First-principles data

At the mBEEF level, calcium yttrium sulfide (Ca2YS3) (space group P-3m1) shows an electronic density of states near the Fermi level (within about 0.2 eV) of 0.231 states/eV per atom.
According to optB88-vdW, scandium hafnium zirconium nitride (ScHfZr2N) (space group P4/mmm) has an electronic density of states near the Fermi level (within about 0.2 eV) of 0.954 states/eV per atom.
At the HSE06 level, Ti2VW (space group Fm-3m) shows an electronic density of states near the Fermi level (within about 0.2 eV) of 0.824 states/eV per atom, a spin polarisation near the Fermi level of -6.62 %, a C11 of 219.2 GPa, a C12 of 141.4 GPa, a C44 of -30.08 GPa and a maximum local spin moment of 2.396 μB.
At the PBEsol+SOC level, manganese silver oxide (Mn3Ag3O4) (space group R-3m) (remark: not the ground state) shows an electronic density of states near the Fermi level (within about 0.2 eV) of 0.340 states/eV per atom, a maximum local spin moment of 4.078 μB and a largest single-atom μ_orb (magnitude) of 0.011 μB.
At the LDA level, tin cadmium sulfide (SnCdS2) (space group R-3m) (lattice fixed to that of SnHgS2) (remark: doubtful: it relaxed to a cell whose proportions differ from the given one's by over 8%) shows an electronic density of states near the Fermi level (within about 0.2 eV) of 0.197 states/eV per atom and a mean magnitude of the group velocity on the Fermi surface of 5.478 10⁵ m/s.
At the GGA-PBEsol level, Hf2SnC (hafnium tin carbide) (space group R3m) shows an electronic density of states near the Fermi level (within about 0.2 eV) of 0.352 states/eV per atom and a mean magnitude of the group velocity on the Fermi surface of 6.194 10⁵ m/s.
According to BLYP, Mg5PdIn (space group P4/mmm) has an electronic density of states near the Fermi level (within about 0.2 eV) of 0.355 states/eV per atom.
According to HSE06, yttrium palladium arsenide (YPdAs) (space group P6_3mc) has an electronic density of states near the Fermi level (within about 0.2 eV) of 0.204 states/eV per atom.
At the HISS level, the Zr-Pt compound ZrPt8 (space group I4/mmm) shows an electronic density of states near the Fermi level (within about 0.2 eV) of 0.674 states/eV per atom.
According to BEEF-vdW, In4NAs2Bi (space group P3m1) has an electronic density of states near the Fermi level (within about 0.2 eV) of 0.224 states/eV per atom.
According to r²SCAN, chromium aluminum boride (Cr2AlB) (space group P6_3/mmc) (under uniaxial strain of +1.6% in the [11-20] direction, other dimensions fixed) has an electronic density of states near the Fermi level (within about 0.2 eV) of 0.791 states/eV per atom, an elastic strain energy of 2.717 meV atom⁻¹ and an axial stress under uniaxial loading (tensile positive) of 4.895 GPa.
According to optB88-vdW+U, the La-Zn-Sn compound LaZnSn2 (space group P4/nmm) (lattice fixed to that of YZnSn2) has an electronic density of states near the Fermi level (within about 0.2 eV) of 0.402 states/eV per atom.
According to r²SCAN-L, V2Ir3 (space group Immm) (at 12 GPa) has an electronic density of states near the Fermi level (within about 0.2 eV) of 0.968 states/eV per atom.
According to r²SCAN-L, GeNb3C3Sn (space group Pmm2) ((001) biaxial strain, ε = +0.5%) has an electronic density of states near the Fermi level (within about 0.2 eV) of 0.500 states/eV per atom.
At the SOGGA11 level, the V-Pd compound V5Pd (space group Cmmm) shows an electronic density of states near the Fermi level (within about 0.2 eV) of 1.087 states/eV per atom.
At the LDA level, AlGeSb (space group R-3m) (lattice fixed to that of GaGeSb) shows an electronic density of states near the Fermi level (within about 0.2 eV) of 0.112 states/eV per atom.
According to r²SCAN+SOC, the V-Pt compound V4Pt (space group R-3m) has an electronic density of states near the Fermi level (within about 0.2 eV) of 0.932 states/eV per atom.
At the BEEF-vdW level, ordered SnS1.5Te0.5 (space group P3m1) (lattice fixed to that of Zr2S3Te) shows an electronic density of states near the Fermi level (within about 0.2 eV) of 0.313 states/eV per atom.
At the HSE06 level, fcc elemental silver (under uniaxial strain of +1.6% in the [111] direction, other dimensions fixed) shows an electronic density of states near the Fermi level (within about 0.2 eV) of 0.236 states/eV per atom and a mean magnitude of the group velocity on the Fermi surface of 16.13 10⁵ m/s.
At the LDA level, the Zr-Zn-Al compound ZrZnAl2 (space group P4/mmm) shows an electronic density of states near the Fermi level (within about 0.2 eV) of 0.243 states/eV per atom.
According to SG4, cobalt platinum selenide (CoPtSe4) (space group P2/m) (+1.5% [010] uniaxial strain) has an electronic density of states near the Fermi level (within about 0.2 eV) of 0.342 states/eV per atom.
According to r²SCAN, YB2C2 (space group P4/mbm) (lattice fixed to that of LaB2C2) has an electronic density of states near the Fermi level (within about 0.2 eV) of 0.197 states/eV per atom.
At the r²SCAN level, epsilon-dititanium nitride ((110) biaxial strain, ε = -3%) shows an electronic density of states near the Fermi level (within about 0.2 eV) of 0.436 states/eV per atom, an elastic strain energy of 37.75 meV atom⁻¹ and a half-trace of the in-plane stress tensor (compression negative) of -17.26 GPa.
According to GGA-PBEsol, calcium silver silicide (Ca3Ag2Si) (space group P4/mmm) has an electronic density of states near the Fermi level (within about 0.2 eV) of 0.485 states/eV per atom, an orientationally averaged unscreened plasma frequency of 5.392 eV, an in-plane Drude plasma frequency of 5.914 eV, an intraband plasma energy for polarisation parallel to the c axis of 4.158 eV, a direction-averaged ρλ of 12.89 10⁻¹⁶ Ω m² and a product of resistivity and electron mean free path in the ab plane of 10.38 10⁻¹⁶ Ω m².
At the optB88-vdW level, WZrS2Se2 (space group P3m1) ((0001) biaxial strain, ε = +1.6%) shows an electronic density of states near the Fermi level (within about 0.2 eV) of 0.341 states/eV per atom, an elastic strain energy of 7.020 meV atom⁻¹ and a half-trace of the in-plane stress tensor (compression negative) of 3.077 GPa.
At the GGA-PBEsol level, the Li-Cu compound Li5Cu3 (space group P4/mmm) shows an electronic density of states near the Fermi level (within about 0.2 eV) of 0.378 states/eV per atom.
According to mBEEF, the Sr-La compound SrLa (space group P4/nmm) has an electronic density of states near the Fermi level (within about 0.2 eV) of 1.185 states/eV per atom.
At the HSE06 level, the Ta-Rh-Au compound TaRhAu2 (space group P4/mmm) shows an electronic density of states near the Fermi level (within about 0.2 eV) of 0.762 states/eV per atom and a mean magnitude of the group velocity on the Fermi surface of 4.147 10⁵ m/s.
According to r²SCAN, lanthanum zinc silicide (LaZn3Si) (space group I4mm) (lattice fixed to that of LaZn3Al) has an electronic density of states near the Fermi level (within about 0.2 eV) of 0.320 states/eV per atom, an orientationally averaged unscreened plasma frequency of 4.523 eV, an in-plane Drude plasma frequency of 4.589 eV, an intraband plasma energy for polarisation parallel to the c axis of 4.389 eV, a direction-averaged ρλ of 17.67 10⁻¹⁶ Ω m² and a product of resistivity and electron mean free path in the ab plane of 17.59 10⁻¹⁶ Ω m².
According to HSE06, NaO3 (space group P21) (-0.5% uniaxial strain along [001]) (remark: doubtful: it relaxed to a cell whose proportions differ from the given one's by over 8%) has an electronic density of states near the Fermi level (within about 0.2 eV) of 0.487 states/eV per atom, an elastic strain energy of 0.013 meV atom⁻¹ and an axial stress under uniaxial loading (tensile positive) of -0.083 GPa.
According to r²SCAN, strontium chromium antimonide (SrCr2Sb2) (space group P-3m1) has an electronic density of states near the Fermi level (within about 0.2 eV) of 0.300 states/eV per atom, a spin polarisation near the Fermi level of 100 % and a maximum local spin moment of 3.930 μB.
According to r²SCAN, Ti3Mo2Al (space group P4/mmm) has an electronic density of states near the Fermi level (within about 0.2 eV) of 0.931 states/eV per atom, an orientationally averaged unscreened plasma frequency of 5.156 eV, an in-plane Drude plasma frequency of 6.003 eV, an intraband plasma energy for polarisation parallel to the c axis of 2.771 eV, a direction-averaged ρλ of 8.302 10⁻¹⁶ Ω m² and a product of resistivity and electron mean free path in the ab plane of 6.073 10⁻¹⁶ Ω m².